Simulation summary

glassy Hf0.5Sc0.5O1.75 by DFT (r2SCAN) (remark: a learned potential made the glass) => static dielectric constant 20.0
glassy Se0.42Ge0.31As0.27 by a learned potential => density 4.497 g/cm³, number density 35.68 atoms/nm³, mean coordination 2.909
glassy S0.45Se0.28Ge0.21Sn0.06 by r2SCAN+rVV10 (remark: a learned potential made the glass) => density 3.357 g/cm³, Young's modulus 15.3 GPa, mean coordination 2.56, mean bond length 2.313 Å, formation energy -0.207 eV/atom
glassy zirconium hafnium oxynitride (Zr0.57Hf0.43O0.8N0.8) by DFT (r2SCAN) (remark: a learned potential made the glass) => static dielectric constant 29.2
amorphous Si68Ca32 oxynitride with 37% N by DFT (r2SCAN) (remark: a learned potential made the glass) => static dielectric constant 8.46
glassy Ta0.5La0.24Zr0.19Te0.07O2.13 by r2SCAN with HSE06's shift (remark: a learned potential made the glass) => calculated Tauc gap 4.63 eV, refractive index at 633 nm 2.109
glassy InZnGaOx (In:Zn:Ga = 38:34:28) by DFT (r2SCAN) (remark: a learned potential made the glass) => static dielectric constant 13.8
amorphous In85W10Zr5 oxide by r2SCAN with HSE06's shift (remark: a learned potential made the glass) => calculated Tauc gap 2.91 eV, refractive index at 633 nm 2.131
glassy Zn0.45Si0.28Sn0.15Al0.12O1.49 by DFT (r2SCAN) (remark: a learned potential made the glass) => static dielectric constant 10.6
amorphous Al64Zr24Si12 oxynitride with 39% N by r2SCAN+rVV10 (remark: a learned potential made the glass) => density 3.816 g/cm³, Young's modulus 171 GPa, mean coordination of the cations 4.65, mean bond length 1.928 Å, formation energy -2.49 eV/atom
amorphous Si62Al22Ba16 oxynitride with 52% N by r2SCAN with HSE06's shift (remark: a learned potential made the glass) => calculated Tauc gap 4.68 eV, refractive index at 633 nm 1.822
glassy hafnium aluminum zirconium silicon oxynitride (Hf0.51Al0.27Zr0.17Si0.05O1.333N0.354) by r2SCAN with HSE06's shift (remark: a learned potential made the glass) => calculated Tauc gap 4.03 eV, refractive index at 633 nm 2.169
glassy Te0.54Ge0.4As0.06 by r2SCAN+rVV10 (remark: a learned potential made the glass) => density 5.486 g/cm³, Young's modulus 28.2 GPa, mean coordination 2.86, mean bond length 2.674 Å, formation energy 0.0670 eV/atom
glassy Sn0.37Al0.3Ga0.2Zn0.13O1.62 by r2SCAN+rVV10 (remark: a learned potential made the glass) => density 5.419 g/cm³, Young's modulus 126 GPa, mean coordination of the cations 5.10, mean bond length 1.959 Å, formation energy -2.19 eV/atom
glassy Te-Si (20 at.% Si, balance Te) by a learned potential => density 4.861 g/cm³, number density 27.18 atoms/nm³, mean coordination 2.525
amorphous Sn51Ga32Ge17 oxide by DFT (r2SCAN) (remark: a learned potential made the glass) => static dielectric constant 13.5
glassy Se0.61Ge0.3Te0.09 by r2SCAN+rVV10 (remark: a learned potential made the glass) => density 4.327 g/cm³, Young's modulus 15.6 GPa, mean coordination 2.60, mean bond length 2.410 Å, formation energy -0.169 eV/atom
glassy Al0.52Ba0.25P0.23O1.6 by r2SCAN with HSE06's shift (remark: a learned potential made the glass) => calculated Tauc gap 6.15 eV, refractive index at 633 nm 1.631
glassy hafnium lanthanum oxynitride (Hf0.5La0.5O1.209N0.361) by r2SCAN with HSE06's shift (remark: a learned potential made the glass) => calculated Tauc gap 3.68 eV, refractive index at 633 nm 2.213
amorphous Si55Ca18Mg18B9 oxynitride with 30% N by r2SCAN+rVV10 (remark: a learned potential made the glass) => mean bond length 1.926 Å, formation energy -2.42 eV/atom
glassy Te0.83Ge0.17 by hybrid DFT (HSE06) (remark: a learned potential made the glass) => calculated gap without tail states 1.27 eV
a-Fe0.74Al0.13B0.13 by DFT (r2SCAN) (remark: a learned potential made the glass) => density 6.762 g/cm³, mean coordination 12.2, mean bond length 2.524 Å, formation energy -0.00320 eV/atom
amorphous Sn73Ga20In7 oxide by r2SCAN+rVV10 (remark: a learned potential made the glass) => density 6.502 g/cm³, Young's modulus 135 GPa, mean coordination of the cations 5.70, mean bond length 2.052 Å, formation energy -1.79 eV/atom
glassy Al0.54Ti0.46O1.73 by DFT (r2SCAN) (remark: a learned potential made the glass) => static dielectric constant 16.2
glassy silicon aluminum oxynitride (Si0.89Al0.11O0.759N0.79) by r2SCAN with HSE06's shift (remark: a learned potential made the glass) => calculated Tauc gap 5.21 eV, refractive index at 633 nm 1.804
glassy Si0.41B0.24Al0.18La0.17O1.71 by r2SCAN with HSE06's shift (remark: a learned potential made the glass) => refractive index at 633 nm 1.611
glassy Te0.58Ge0.23As0.19 by a learned potential => density 5.202 g/cm³, number density 29.85 atoms/nm³, mean coordination 2.744
glassy Te0.55Se0.4Ge0.05 by r2SCAN+rVV10 (remark: a learned potential made the glass) => density 5.211 g/cm³, Young's modulus 17.7 GPa, mean coordination 2.27, mean bond length 2.635 Å, formation energy 0.0598 eV/atom
amorphous As27Ge14S59 by a learned potential => density 2.852 g/cm³, number density 34.83 atoms/nm³, mean coordination 2.555
glassy Ge0.45Se0.38As0.17 by r2SCAN with HSE06's shift (remark: a learned potential made the glass; this method failed a lab check: Tauc gap, between like materials) => calculated Tauc gap 0.796 eV
glassy silicon tantalum oxynitride (Si0.72Ta0.28O1.692N0.299) by a learned potential => density 3.810 g/cm³, number density 67.18 atoms/nm³, mean coordination of the cations 4.297
glassy silicon aluminum oxynitride (Si0.68Al0.32O1.205N0.423) by r2SCAN+rVV10 (remark: a learned potential made the glass) => density 2.795 g/cm³, Young's modulus 140 GPa, mean coordination of the cations 4.07, mean bond length 1.714 Å, formation energy -2.47 eV/atom